Simulation summary

| Compound | Space group | System | Method | E_form [eV per atom] |
|---|---|---|---|---|
| AlHf2Si | Amm2 | - | r²SCAN | -0.67 |
| Cd8CoTe32Zn23 | P-42m | - | r2SCAN+rVV10 | -0.50 |
| Y2ScCu4Ge4 | Immm | - | r²SCAN | -0.65 |
| CsCu2Te8Ti2 | Cm | - | r2SCAN+rVV10 | -0.60 |
| AgB3O5 | Pna21 | - | r²SCAN | -2.18 |
| Ba2Mn(AsO4)2 | P21/c | - | r2SCAN+U | -2.35 |
| Cu3MnTe4 | P-43m | - | r²SCAN | -0.19 |
| CsV2Br6 | P-31m | - | r2SCAN+rVV10 | -1.40 |
| Cd4NiSb16Sn8Zn3 | I-4 | - | r2SCAN+rVV10 | -0.04 |
| AsSbSe3 | Pnma | - | r2SCAN+D4 | -0.20 |
| Be2Ge2AsP3 | C2 | - | r2SCAN+rVV10 | -0.31 |
| calcite-type BFeO3 | R-3c | - | r2SCAN+U | -2.19 |
| Hf2N3Y2 | R-3m | - | r²SCAN | -1.68 |
| CuF6Ti | P-1 | - | r2SCAN+rVV10 | -3.00 |
| Cu2NiSnO4 | C2/m | - | r²SCAN | -1.17 |
| Zr3AsTe3 | Cm | - | r2SCAN+rVV10 | -1.08 |
| Ba24CoO40Sn7 | I-4 | - | r²SCAN | -2.53 |
| CdHoMg | P-62m | - | r²SCAN | -0.29 |
| BiIO | P4/nmm | - | HSE | -0.93 |
| AgAl3As2Te2 | C2 | - | r2SCAN+rVV10 | -0.42 |
| Gd(OH)2Cl | P21/m | - | r²SCAN | -2.27 |
| La16OsSi11 | P-4 | without spin polarization | r²SCAN | -0.69 |
| ferrielectric CuInP2S6 | - | - | r²SCAN | -0.45 |
| Cr2O8V | C2/m | - | r2SCAN+rVV10 | -1.97 |